Relaxed structures from a DFT study of Mg on C's site next to interstitial H in C (Fd-3m)

They can include metastable forms, forms that only their symmetry keeps from distorting, and reference structures, such as a clean host or a free molecule. Many lattices were held, and may come from another functional. Learned potentials proposed many of the starting structures, and made any amorphous part.

A supercell with the defect (95 C, 1 H and 1 Mg atoms, charge -1), relaxed in r2SCAN:
97
Lattice="-7.1196 3.5598 3.5598 -7.1196 -5.3397 1.7799 0 1.7799 8.8994" pbc="T T T"
C -3.997 -2.219 1.336
C -2.229 -0.432 1.337
C -4.889 -3.116 2.231
C -3.113 -1.338 2.224
C -4.915 0.436 2.249
C -1.338 0.445 2.229
C -7.563 -4.001 3.129
C -5.783 -2.228 3.117
C -4.006 -0.456 3.11
C -7.57 -0.442 3.121
C -5.789 1.312 3.115
C -2.229 1.33 3.117
C -10.245 -3.109 4.026
C -6.677 -3.117 4.012
C -8.464 -1.313 4.032
C -4.897 -1.341 4.003
C -6.689 0.446 4.006
C -3.123 0.425 3.991
C -8.463 2.242 3.994
C -4.916 2.215 3.996
C -11.128 -2.227 4.905
C -7.566 -2.222 4.899
C -5.795 -0.45 4.89
C -2.216 -0.495 4.853
C -9.343 -0.432 4.907
C -7.575 1.344 4.89
C -4.045 1.318 4.858
C -5.764 3.117 4.919
C -1.361 0.383 5.746
C -3.169 2.144 5.734
C -8.456 -3.125 5.786
C -13.761 -1.343 5.824
C -10.235 -1.337 5.796
C -6.68 -1.334 5.778
C -4.918 0.429 5.783
C -8.456 0.461 5.773
C -6.677 2.228 5.788
C -2.383 1.079 6.508
C -5.775 -2.236 6.645
C -7.562 -0.413 6.646
C -7.569 -4.013 6.678
C -9.338 -2.24 6.664
C -11.114 -0.45 6.685
C -4.045 -0.489 6.681
C -9.337 1.325 6.663
C -5.789 1.335 6.676
C -7.565 3.111 6.674
C -6.646 -3.103 7.538
C -8.396 -1.296 7.532
C -3.156 0.393 7.539
C -8.459 2.199 7.544
C -4.914 -1.352 7.561
C -12.003 -1.341 7.583
C -10.228 0.44 7.564
C -6.67 0.454 7.568
C -4.902 2.223 7.576
C -6.682 4.002 7.569
C -7.358 -2.088 8.325
C -11.119 1.326 8.446
C -11.136 -2.234 8.476
C -12.903 -0.446 8.461
C -9.335 -0.43 8.472
C -5.753 -0.414 8.467
C -7.562 1.332 8.454
C -3.995 1.346 8.46
C -5.792 3.116 8.464
Mg -8.954 -2.698 8.925
C -6.633 -1.302 9.336
C -12.022 0.461 9.335
C -4.877 0.465 9.345
C -10.243 2.206 9.337
C -10.282 -1.279 9.43
C -8.452 0.447 9.356
C -6.681 2.221 9.35
C -3.149 2.259 9.4
H -7.723 -3.352 9.609
C -5.771 -2.222 10.242
C -11.162 -0.405 10.249
C -7.562 -0.444 10.245
C -9.348 1.334 10.24
C -5.785 1.335 10.24
C -7.572 3.105 10.233
C -4.045 3.108 10.278
C -9.493 -2.053 10.491
C -12.034 -1.331 11.142
C -6.68 0.444 11.129
C -10.242 0.46 11.144
C -8.462 2.224 11.126
C -6.657 3.973 11.135
C -8.473 -1.293 11.188
C -12.906 -0.445 12.021
C -11.128 1.34 12.021
C -9.351 3.116 12.006
C -9.336 -0.403 12.065
C -7.459 4.824 12.093
C -12.015 0.444 12.912
C -10.237 2.23 12.909

A supercell with the defect (215 C, 1 H and 1 Mg atoms, charge -1), relaxed in PBEsol:
217
Lattice="0 0 10.6793 0 -10.6793 0 10.6793 0 0" pbc="T T T"
C 3.95 -10.308 0.395
C 0.446 -10.236 0.443
C 7.621 -10.205 0.399
C 2.229 -8.46 0.447
C 5.858 -8.4 0.395
C 9.365 -8.445 0.436
C 0.451 -6.672 0.442
C 4.011 -6.679 0.447
C 7.582 -6.656 0.44
C 2.222 -4.901 0.442
C 5.786 -4.896 0.443
C 9.349 -4.888 0.442
C 0.439 -3.119 0.442
C 3.995 -3.136 0.436
C 7.561 -3.113 0.443
C 2.206 -1.352 0.44
C 5.755 -1.392 0.399
C 9.343 -1.331 0.443
C 6.938 -9.154 1.158
C 4.704 -0.709 1.158
C 3.104 -9.36 1.342
C 10.24 -9.341 1.332
C 1.336 -7.563 1.336
C 4.91 -7.554 1.342
C 8.505 -7.519 1.344
C 3.113 -5.786 1.336
C 6.681 -5.779 1.333
C 10.246 -5.771 1.335
C 1.321 -4.016 1.335
C 4.891 -4.011 1.332
C 8.454 -4.001 1.332
C 3.069 -2.275 1.344
C 6.661 -2.226 1.327
C 10.23 -2.224 1.332
C 1.329 -0.451 1.333
C 8.455 -0.431 1.327
Mg 5.438 -9.888 1.769
C 2.22 -10.243 2.23
C 9.347 -10.23 2.223
C 0.448 -8.453 2.225
C 7.626 -8.409 2.209
C 2.209 -6.659 2.229
C 5.794 -6.67 2.23
C 9.373 -6.647 2.222
C 0.44 -4.889 2.223
C 4.004 -4.898 2.225
C 7.567 -4.89 2.224
C 2.197 -3.143 2.222
C 5.781 -3.118 2.223
C 9.341 -3.111 2.223
C 3.959 -1.396 2.209
C 0.441 -1.337 2.224
C 7.548 -1.319 2.218
C 3.972 -8.422 2.279
H 5.991 -10.44 3.092
C 1.332 -9.345 3.118
C 8.466 -9.339 3.116
C 6.682 -7.56 3.117
C 10.242 -7.557 3.115
C 3.085 -7.534 3.121
C 1.325 -5.775 3.115
C 4.895 -5.782 3.118
C 8.461 -5.777 3.115
C 3.107 -4.012 3.115
C 6.674 -4.004 3.114
C 10.23 -4 3.113
C 1.327 -2.231 3.115
C 4.89 -2.237 3.116
C 8.45 -2.221 3.108
C 3.111 -0.452 3.117
C 10.234 -0.444 3.114
C 6.746 -0.516 3.233
C 4.755 -9.205 3.325
C 0.444 -10.235 4.006
C 7.603 -10.242 4.046
C 2.213 -8.453 4.015
C 9.351 -8.451 4.006
C 0.445 -6.671 4.007
C 4.003 -6.663 4.015
C 7.568 -6.67 4.005
C 2.221 -4.895 4.007
C 5.785 -4.894 4.006
C 9.344 -4.89 4.005
C 0.44 -3.115 4.005
C 4.002 -3.121 4.006
C 7.562 -3.116 4.006
C 5.792 -1.374 4.046
C 2.22 -1.338 4.005
C 9.345 -1.333 4.006
C 3.969 -10.221 4.053
C 5.771 -8.419 4.053
C 3.08 -9.353 4.933
C 6.679 -9.34 4.91
C 10.239 -9.342 4.898
C 1.331 -7.561 4.899
C 8.457 -7.562 4.895
C 4.903 -7.53 4.933
C 3.112 -5.781 4.899
C 6.676 -5.779 4.898
C 10.234 -5.782 4.894
C 1.332 -4.004 4.894
C 4.892 -4.009 4.898
C 8.455 -4.002 4.893
C 3.112 -2.227 4.895
C 6.67 -2.249 4.92
C 10.232 -2.226 4.893
C 1.329 -0.447 4.898
C 4.89 -0.449 4.91
C 8.479 -0.441 4.92
C 2.205 -10.234 5.804
C 5.786 -10.235 5.792
C 9.357 -10.234 5.796
C 0.445 -8.452 5.787
C 4 -8.45 5.799
C 7.568 -8.451 5.79
C 2.225 -6.674 5.787
C 5.784 -6.654 5.804
C 9.346 -6.672 5.783
C 0.445 -4.894 5.784
C 4.002 -4.895 5.787
C 7.567 -4.891 5.783
C 2.222 -3.117 5.783
C 5.784 -3.128 5.796
C 9.344 -3.114 5.783
C 0.442 -1.337 5.783
C 4.001 -1.338 5.79
C 7.569 -1.339 5.793
C 1.328 -9.346 6.682
C 4.894 -9.343 6.679
C 8.461 -9.341 6.677
C 3.113 -7.563 6.681
C 6.677 -7.558 6.679
C 10.237 -7.562 6.672
C 1.335 -5.785 6.675
C 4.896 -5.778 6.682
C 8.457 -5.781 6.671
C 3.112 -4.007 6.672
C 6.674 -4.008 6.677
C 10.234 -4.004 6.673
C 1.331 -2.227 6.671
C 4.892 -2.231 6.677
C 8.457 -2.227 6.676
C 3.108 -0.448 6.679
C 6.677 -0.447 6.678
C 10.238 -0.444 6.677
C 0.444 -10.235 7.559
C 4.004 -10.237 7.564
C 7.569 -10.235 7.562
C 2.225 -8.454 7.567
C 5.788 -8.453 7.564
C 9.352 -8.451 7.56
C 0.448 -6.674 7.564
C 4.005 -6.675 7.567
C 7.57 -6.669 7.56
C 2.224 -4.897 7.564
C 5.785 -4.894 7.559
C 9.346 -4.893 7.562
C 0.444 -3.116 7.562
C 4.001 -3.123 7.56
C 7.566 -3.116 7.562
C 2.219 -1.34 7.56
C 5.785 -1.339 7.562
C 9.346 -1.337 7.562
C 6.681 -9.343 8.448
C 10.248 -9.345 8.441
C 8.464 -7.558 8.445
C 6.677 -5.773 8.442
C 4.895 -4.019 8.441
C 3.109 -2.234 8.445
C 6.675 -2.231 8.449
C 4.893 -0.452 8.448
C 1.323 -0.448 8.442
C 8.46 -0.445 8.449
C 3.113 -9.348 8.452
C 1.339 -7.565 8.455
C 4.899 -7.562 8.452
C 3.115 -5.789 8.455
C 10.237 -5.783 8.452
C 1.333 -4.007 8.452
C 8.456 -4.002 8.452
C 10.232 -2.226 8.452
C 2.203 -10.243 9.321
C 5.791 -10.241 9.336
C 9.371 -10.23 9.317
C 0.451 -8.453 9.34
C 4.01 -8.459 9.346
C 7.582 -8.448 9.324
C 2.229 -6.679 9.345
C 5.793 -6.653 9.321
C 9.351 -6.671 9.341
C 0.446 -4.896 9.342
C 4.003 -4.901 9.34
C 7.569 -4.891 9.34
C 2.221 -3.121 9.341
C 5.781 -3.142 9.317
C 9.343 -3.114 9.342
C 3.998 -1.352 9.324
C 0.441 -1.339 9.34
C 7.564 -1.335 9.341
C 4.907 -9.356 10.219
C 1.334 -9.348 10.23
C 8.502 -9.348 10.188
C 3.121 -7.571 10.238
C 10.245 -7.56 10.23
C 6.689 -7.521 10.191
C 1.338 -5.787 10.233
C 4.898 -5.784 10.23
C 8.463 -5.775 10.23
C 3.11 -4.015 10.23
C 6.674 -4.008 10.227
C 10.233 -4.003 10.231
C 4.898 -2.273 10.188
C 1.325 -2.233 10.23
C 8.452 -2.222 10.233
C 3.072 -0.459 10.191
C 6.675 -0.446 10.229
C 10.238 -0.445 10.227

A supercell with the defect (215 C, 1 H and 1 Mg atoms, charge -1), relaxed in RPBE:
217
Lattice="0 0 10.6793 0 -10.6793 0 10.6793 0 0" pbc="T T T"
C 3.949 -10.31 0.393
C 0.446 -10.236 0.443
C 7.62 -10.206 0.4
C 2.229 -8.46 0.447
C 5.86 -8.399 0.393
C 9.365 -8.445 0.437
C 0.451 -6.672 0.443
C 4.01 -6.678 0.447
C 7.582 -6.656 0.44
C 2.222 -4.9 0.443
C 5.786 -4.896 0.443
C 9.349 -4.888 0.442
C 0.439 -3.119 0.442
C 3.996 -3.135 0.437
C 7.561 -3.113 0.443
C 2.206 -1.352 0.44
C 5.757 -1.391 0.4
C 9.343 -1.332 0.443
C 6.935 -9.161 1.163
C 4.711 -0.705 1.163
C 3.102 -9.359 1.342
C 10.24 -9.341 1.332
C 1.335 -7.563 1.336
C 4.91 -7.552 1.342
C 8.503 -7.52 1.344
C 3.113 -5.785 1.336
C 6.681 -5.779 1.333
C 10.246 -5.771 1.335
C 1.322 -4.016 1.335
C 4.892 -4.01 1.332
C 8.454 -4.001 1.332
C 3.071 -2.274 1.344
C 6.662 -2.226 1.327
C 10.231 -2.224 1.332
C 1.329 -0.452 1.333
C 8.456 -0.432 1.327
Mg 5.412 -9.862 1.759
C 2.22 -10.243 2.23
C 9.347 -10.231 2.223
C 0.448 -8.453 2.226
C 7.624 -8.411 2.209
C 2.208 -6.658 2.23
C 5.794 -6.67 2.23
C 9.372 -6.648 2.222
C 0.44 -4.889 2.224
C 4.004 -4.897 2.226
C 7.567 -4.891 2.224
C 2.198 -3.142 2.222
C 5.781 -3.118 2.223
C 9.341 -3.112 2.224
C 3.961 -1.394 2.209
C 0.441 -1.338 2.224
C 7.551 -1.321 2.218
C 3.968 -8.418 2.283
H 6.015 -10.465 3.04
C 1.332 -9.345 3.119
C 8.466 -9.34 3.116
C 6.681 -7.561 3.117
C 10.241 -7.557 3.116
C 3.083 -7.532 3.123
C 1.325 -5.775 3.115
C 4.895 -5.781 3.119
C 8.46 -5.777 3.115
C 3.108 -4.012 3.116
C 6.674 -4.004 3.114
C 10.23 -4 3.114
C 1.327 -2.231 3.115
C 4.89 -2.236 3.116
C 8.452 -2.222 3.109
C 3.111 -0.451 3.117
C 10.234 -0.444 3.114
C 6.749 -0.52 3.232
C 4.754 -9.204 3.328
C 0.444 -10.235 4.006
C 7.602 -10.242 4.045
C 2.213 -8.452 4.016
C 9.351 -8.452 4.006
C 0.445 -6.671 4.007
C 4.003 -6.662 4.016
C 7.567 -6.671 4.005
C 2.221 -4.894 4.007
C 5.785 -4.893 4.006
C 9.344 -4.89 4.005
C 0.44 -3.115 4.005
C 4.002 -3.121 4.006
C 7.563 -3.116 4.006
C 5.793 -1.373 4.045
C 2.221 -1.338 4.005
C 9.346 -1.333 4.006
C 3.97 -10.22 4.053
C 5.77 -8.42 4.053
C 3.08 -9.353 4.933
C 6.678 -9.341 4.909
C 10.238 -9.342 4.898
C 1.331 -7.561 4.9
C 8.456 -7.562 4.895
C 4.903 -7.53 4.933
C 3.111 -5.78 4.9
C 6.676 -5.779 4.898
C 10.234 -5.782 4.894
C 1.332 -4.004 4.894
C 4.892 -4.009 4.898
C 8.455 -4.003 4.894
C 3.112 -2.227 4.895
C 6.67 -2.249 4.919
C 10.232 -2.226 4.894
C 1.33 -0.447 4.898
C 4.891 -0.449 4.909
C 8.478 -0.441 4.919
C 2.205 -10.234 5.804
C 5.786 -10.235 5.791
C 9.357 -10.234 5.796
C 0.445 -8.452 5.788
C 7.568 -8.451 5.79
C 4 -8.45 5.799
C 2.225 -6.674 5.788
C 5.784 -6.654 5.804
C 9.346 -6.672 5.783
C 0.444 -4.894 5.784
C 4.002 -4.895 5.788
C 7.567 -4.892 5.783
C 2.222 -3.116 5.783
C 5.785 -3.127 5.796
C 9.344 -3.114 5.783
C 0.442 -1.337 5.783
C 4.001 -1.338 5.79
C 7.569 -1.339 5.793
C 1.328 -9.346 6.682
C 4.894 -9.343 6.679
C 8.46 -9.341 6.677
C 3.113 -7.563 6.681
C 6.677 -7.558 6.679
C 10.236 -7.562 6.673
C 1.335 -5.784 6.675
C 4.896 -5.777 6.682
C 8.457 -5.781 6.671
C 3.112 -4.007 6.673
C 6.674 -4.008 6.677
C 10.234 -4.004 6.673
C 1.332 -2.227 6.671
C 4.892 -2.231 6.677
C 8.457 -2.227 6.676
C 3.108 -0.448 6.679
C 6.676 -0.447 6.678
C 10.238 -0.444 6.677
C 0.444 -10.235 7.559
C 4.004 -10.237 7.564
C 7.569 -10.235 7.562
C 2.225 -8.454 7.567
C 5.788 -8.453 7.564
C 9.352 -8.451 7.56
C 0.447 -6.674 7.564
C 4.005 -6.674 7.567
C 7.57 -6.669 7.56
C 2.224 -4.897 7.564
C 5.785 -4.894 7.559
C 9.346 -4.893 7.563
C 0.444 -3.116 7.563
C 4.001 -3.122 7.56
C 7.567 -3.116 7.562
C 2.219 -1.34 7.56
C 5.785 -1.339 7.562
C 9.346 -1.337 7.562
C 6.681 -9.343 8.448
C 10.248 -9.345 8.442
C 8.464 -7.558 8.445
C 6.677 -5.773 8.442
C 4.895 -4.018 8.442
C 3.109 -2.234 8.445
C 6.675 -2.231 8.449
C 4.893 -0.452 8.448
C 1.323 -0.448 8.442
C 8.46 -0.445 8.449
C 3.112 -9.348 8.452
C 1.339 -7.565 8.455
C 4.899 -7.562 8.452
C 3.115 -5.789 8.455
C 10.237 -5.783 8.452
C 1.333 -4.007 8.452
C 8.456 -4.003 8.452
C 10.232 -2.226 8.452
C 2.204 -10.243 9.322
C 5.791 -10.241 9.336
C 9.371 -10.231 9.318
C 0.451 -8.453 9.341
C 4.01 -8.459 9.346
C 7.582 -8.448 9.324
C 2.229 -6.678 9.346
C 5.793 -6.653 9.322
C 9.351 -6.671 9.341
C 0.446 -4.896 9.343
C 4.003 -4.901 9.341
C 7.569 -4.891 9.34
C 2.222 -3.121 9.341
C 5.781 -3.141 9.318
C 9.343 -3.114 9.342
C 3.998 -1.352 9.324
C 0.442 -1.339 9.34
C 7.564 -1.335 9.341
C 4.906 -9.356 10.218
C 1.334 -9.348 10.23
C 8.502 -9.348 10.189
C 3.121 -7.571 10.239
C 10.245 -7.56 10.23
C 6.69 -7.521 10.191
C 1.338 -5.787 10.233
C 4.898 -5.784 10.23
C 8.463 -5.775 10.23
C 3.11 -4.015 10.23
C 6.674 -4.008 10.228
C 10.233 -4.003 10.232
C 4.899 -2.272 10.189
C 1.325 -2.233 10.23
C 8.452 -2.223 10.233
C 3.072 -0.46 10.191
C 6.675 -0.446 10.23
C 10.238 -0.445 10.228
